Within transition-state theory on r²SCAN+rVV10, tricarbonyl(trimethylenemethane)ruthenium adsorbed on a full inhibitor layer of p-toluidine (bound by toluidine → C7H8N* + ½ H2; 4.0 per nm²), less one molecule per cell, on clean Cu(111) (at a gas pressure of 10 Pa, in a 1.48 nm² simulation cell) (remark: not checked against measurements; with estimated vibrations) is found to have a common logarithm of the fraction of sites occupied by the intact molecule at equilibrium at 250 °C, disregarding reactions of -8.4.
The reaction Ru(tmm)(CO)3 → C7H5O3Ru* + H* (by C-H scission; Ru(tmm)(CO)3 = tricarbonyl(trimethylenemethane)ruthenium) at a full inhibitor layer of FC6H4NH2 (bound by FC6H4NH2 → C6H5NF* + ½ H2; 2.5 per nm²) on clean Ru(0001) (supercell area of 1.57 nm²) was studied in optB88-vdW//r²SCAN+rVV10 (remark: not checked against measurements), where its E(adsorbed products) − E(separated reactants) equals 0.31 eV.
Methoxo(methyl)bis(methylcyclopentadienyl)hafnium adsorbed on a-InGaZnO4 (6.9 OH/nm²) (supercell area of 1.16 nm²) was studied in HSE06-D3(BJ)//r²SCAN+rVV10 (remark: not checked against measurements; one patch of a glass that a learned potential made; the slab has a lower form), where its adsorption energy of the intact molecule, negative when bound equals -1.66 eV.
The reaction Hf(NMe2)4 → HfC8H24N4(H)* (in which the surface's O-H bond parts, with what it took from the surface in brackets; Hf(NMe2)4 = tetrakis(dimethylamido)hafnium) at a full inhibitor layer of isopropanol (bound by iPrOH + OH* → C3H7O* + H2O; 5.0 per nm²), less one molecule per cell, on amorphous HfO2 with 6.7 OH per nm² (1.19 nm² cell, gas at 10 Pa) was studied in transition-state theory on ωB97M-V//r²SCAN+rVV10 (remark: not checked against measurements; one patch of a glass that a learned potential made; with estimated vibrations), where its kB T² d ln k/dT for the reaction from the adsorbed state at 250 °C equals 1.03 eV, its common logarithm of the forward reaction rate coefficient (per second, from the adsorbed state) at 250 °C equals 0.0 and its log10(r_fwd / s⁻¹) per site at 250 °C, reverse reaction neglected equals -10.2.
Within transition-state theory on HSE06-D3(BJ)//r²SCAN+rVV10, the reaction O-H* + MoO2Cl2 → O-MoO2Cl* + HCl at a full inhibitor layer of (dimethylamino)dimethyl(octyl)silane (bound by SiMe2(nOct)(NMe2) + H* → SiC10H23* + C2H7N; 2.8 per nm²) on a-SiO2 (4.1 OH/nm²) (at a gas pressure of 10 Pa, in a 1.45 nm² simulation cell) (remark: not checked against measurements; an unconfirmed saddle; one patch of a glass that a learned potential made; the separated products may be too high; the slab has a lower form; with estimated vibrations) is found to have a log10 of the net rate per site in s⁻¹ at 250 °C, ignoring competing reactions of -15.0, a log10 of the net rate per site in s⁻¹ at 400 °C, ignoring competing reactions of -11.7 and a log10 of the net rate per site in s⁻¹ at 550 °C, ignoring competing reactions of -9.6.
Within transition-state theory on r²SCAN+rVV10, the reaction [C6H6N]* + WOCl4 → Cl* + [C6H6N]WOCl3 at a full inhibitor layer of aniline (bound by aniline → C6H6N* + ½ H2; 4.5 per nm²) on clean TiN(100) surface (at a gas pressure of 10 Pa, in a 1.78 nm² simulation cell) (remark: not checked against measurements; from a constrained structure, not a true saddle; the adsorbed precursor is ionized, so this holds only at about one per cell; the top may be a constrained point on the way into the layer; with estimated vibrations) is found to have a kB T² d ln k/dT for the reaction from the adsorbed state at 400 °C of 1.51 eV, a log10 of the prefactor of the reaction from the adsorbed state in s⁻¹ at 400 °C of 11.2 and a common logarithm of the forward reaction rate coefficient (per second, from the adsorbed state) at 400 °C of -0.1.
HfCl4 adsorbed on a full inhibitor layer of (tert-butyl)(dimethylamino)dimethylsilane (bound by SiMe2(tBu)(NMe2) → SiC8H20N* + ½ H2; 2.0 per nm²) on clean W(110) (supercell area of 1.48 nm²) was studied in transition-state theory on r²SCAN+rVV10 (remark: not checked against measurements; it binds more strongly between the inhibitors; rates may be too high at low temperature; with estimated vibrations), where its Arrhenius activation energy of molecular desorption at 250 °C equals 0.37 eV, its log10 of the prefactor of molecular desorption in s⁻¹ at 250 °C equals 16.5, its common logarithm of k_des in s⁻¹ for the molecularly adsorbed species leaving intact at 150 °C equals 12.1 and its common logarithm of k_des in s⁻¹ for the molecularly adsorbed species leaving intact at 250 °C equals 12.9.
The reaction [C4H11O3Si]H* + MoO2Cl2 → [C4H11O3Si]MoO2Cl* + HCl at a full inhibitor layer of butyltrihydroxysilane (bound by Si(nBu)(OH)3 → SiC4H11O3* + ½ H2; 5.2 per nm²) on bare Mo(110) (1.54 nm² cell, gas at 10 Pa) was studied in transition-state theory on optB88-vdW//r²SCAN+rVV10 (remark: not checked against measurements; from a constrained structure, not a true saddle; the adsorbed precursor is ionized, so this holds only at about one per cell; the reference layer relaxed to a lower form; the top may be a constrained point on the way into the layer; with estimated vibrations), where its kB T² d ln k/dT for the reaction from the adsorbed state at 400 °C equals 1.51 eV and its common logarithm of the forward reaction rate coefficient (per second, from the adsorbed state) at 400 °C equals 0.5.